First-principles data

surface reaction acac(ads) + O(ads) → CH3C(O)CHC(CH2)O(ads) + OH(ads) on Ru(10-11), acac: acetylacetonate; rev-vdW-DF2; TS C···H distance (bond cleavage): 1.41 Å; H-O separation at the saddle point for the nascent bond: 1.35 Å; abs(ν_imag) at the TS, rigid slab: 1453 cm^-1; Q_ads^TS (Bader, net): -1.75 e; zero-point energy contribution to the forward activation barrier: -0.12 eV
Ni substituting for Ru at the Σ5 (310)[001] symmetric tilt grain boundary in CsCl-type RuAl, 1.18 solute atoms per nm²; r2SCAN (remark: not checked against measurements; the solute's site lies off the boundary plane); E_seg (best site, relative to the matching site in bulk RuAl, negative if bound): 0.22 eV
diamond (carbon), V(C)-B(C) complex, most favourable atomic arrangement for each defect charge; HSE06; change in defect formation energy at -1.5% volumetric strain under hydrostatic deformation, charge state 0: 59 meV; change in defect formation energy at +1.5% volumetric strain under hydrostatic deformation, charge state 0: -73 meV; formation energy shift for q = 0 under +2% in-plane biaxial strain on (001), energetically preferred orientation: -304 meV; strain-induced shift in formation energy for the lowest-energy defect orientation, uniaxial stress along [110], -1% strain, q = 0: -22 meV; strain-induced shift in formation energy for the lowest-energy defect orientation, uniaxial stress along [110], +1% strain, q = 0: -131 meV
am-InGaZnO4, O atom (bonded to 2 In, 1 Ga and 1 Zn; 3.93 Å from the defect) at an O vacancy (charge +2; the missing O was bonded to 2 In and 1 Zn; nearest metals In at 2.0 Å, In at 2.1 Å, Zn at 2.8 Å, Zn at 3.5 Å and Ga at 3.6 Å); r2SCAN (remark: such values missed their lab check; a learned potential made the glass; includes a lasting rearrangement of the glass); nuclear quadrupole coupling constant C_Q of ¹⁷O: 1.13 MHz; quadrupole asymmetry parameter η: 0.79
the reaction Cu(CH3)* + H* → Cu* + CH4* on Cu(111); harmonic transition-state theory on RPBE//rev-vdW-DF2 (remark: the saddle is only one stage's, and another may be higher; DFT didn't follow the whole path); log10 of the forward rate constant in s⁻¹ at 200 °C, per site at unit coverages: 4.9; log10 of the forward rate constant in s⁻¹ at 300 °C, per site at unit coverages: 6.4; log10 of the forward rate constant in s⁻¹ at 400 °C, per site at unit coverages: 7.4; log10 of the backward rate constant in site⁻¹ s⁻¹ at 300 °C and unit coverages: -0.3
MnCp2 adsorbed on α-cristobalite SiO2(101) with 4.9 single silanols per nm², 0.61 intact molecules per nm²; r²SCAN+rVV10; surface deformation energy: 0.15 eV; deformation energy of the adsorbate: 0.09 eV; adsorbate-surface interaction energy relative to the deformed fragments: -1.10 eV; nonlocal dispersion contribution to the adsorption energy: -0.45 eV
diamond cubic Si in Fd-3m, interstitial Sc, charge +2, spin 1/2, about C3v symmetry, nucleus: Si with 4 Si at 2.34 to 2.48 Å and 1 Sc at 2.83 Å, 2.83 Å from the atom with the most spin, mean of 3 alike; DD-PBE0 on HSE06 geometries (remark: the isotropic part lacks core polarization); A_iso(²⁹Si): -3.69 MHz; ²⁹Si dipolar hyperfine coupling T (A∥ = a_iso + 2T): -7.27 MHz
Sr in place of Ba at the 180° domain wall on (100) in tetragonal BaTiO3, with a and b clamped to SrTiO3, charge 0, defect at (0, 0, 0) of the non-polar parent's cell, one defect per 65 Å² of wall, wall moving held flat; LDA on r²SCAN+rVV10 geometries (remark: not checked against measurements; may not be converged with the cell's length); energy barrier for the domain wall to step through the defect in the easier direction: 0.331 eV; harder-direction activation barrier for a domain-wall step across the defect: 0.375 eV; overall barrier to wall passage through the defect, lower-barrier direction: 0.376 eV; maximum cumulative energy rise as the domain wall passes the defect, harder direction: 0.376 eV; clean-wall barrier for an equal wall area: 0.350 eV
unmodified TiN (100) surface, ordered monolayer of the amine C12H27N (R-NH2 → RNH2*, R = dodecyl); optB88-vdW on rev-vdW-DF2 geometries (remark: not checked against measurements; a small difference, which magnifies errors); ΔE_rxn per additional molecule for a coverage change from 3.20 to 3.74 nm⁻² (exothermic if negative): -1.8 eV; ΔE_rxn per additional molecule for a coverage change from 3.74 to 4.48 nm⁻² (exothermic if negative): -2.3 eV
the gas-phase dissociative electron attachment e⁻ + TeH → Te + H⁻; ωB97M-V//ωB97X-D3(BJ) (remark: not checked against measurements); thermochemical reaction threshold ΔE(0 K): 1.97 eV
amorphous multicomponent oxide with In, Ga and Zn cations in a mole ratio of 4:2:3, non-defective cell, melt-quench realization 6; HSE06 ΔSCF on r²SCAN geometries (remark: such values missed their lab check; a learned potential made the glass); Δ(ΔBE) vs. crystalline In2O3 (mean O 1s BE minus mean In 3d BE): 0.07 eV; shift of the average ΔBE (O 1s − Ga 2p) from its value in crystalline β-Ga2O3: -0.29 eV; Δ(ΔBE) vs. crystalline ZnO (mean O 1s BE minus mean Zn 2p BE): -0.20 eV
the reactant complex of the gas-phase ligand exchange YCl3 + Al(CH3)3 → Y(CH3)Cl2 + Al(CH3)2Cl, singlet; ωB97X-D3(BJ); Al-Cl bond distance (bond that forms during the reaction): 5.49 Å; Mayer bond order of the Al–Cl bond formed in the reaction: 0.00
Al in Fm-3m, H migration by the interstitial mechanism, no tunneling; RPBE + harmonic transition-state theory on rescaled r²SCAN geometries and vibrations (remark: the same calculation in r2SCAN missed its lab check on activation energies); log10 diffusivity (m²/s, T = 100 °C): -8.6; log10 diffusivity (m²/s, T = 400 °C): -7.6; log10 diffusivity (m²/s, T = 800 °C): -7.2; diffusion activation energy Q (from the slope of the Arrhenius plot at 400 °C): 0.16 eV; log10 of the diffusion pre-exponential factor D_0 (m²/s) at 400 °C: -6.4
5-layer stack of GaSe in AbbA CaaC AbbA CaaC AbbA stacking, sites labeled bottom to top, uppercase for anions and lowercase for cations; LDA (remark: not checked against measurements); lattice parameter fixed to that of the isolated monolayer: 3.706 Å; electrostatic potential offset between vacuum plateaus (top minus bottom): 0.0 mV; vertical 2D polarization (up is positive): 0.000 pC/m
wurtzite-type ZnO with beryllium substituted on 16.7% of the cation sites, zero stress, one Zn40Be8O48 special quasirandom structure (SQS); r²SCAN+rVV10 (remark: not checked against measurements); unit-cell edge length a: 3.132 Å; lattice constant c: 5.051 Å
C2H4(ads) → 2 CH2(ads) on CoSi(100) with Co/Si termination; r²SCAN+rVV10//rev-vdW-DF2 (remark: not checked against measurements; the slab's lower magnetic state isn't used); surface reaction energy ΔE, each adsorbate in its own cell: 0.63 eV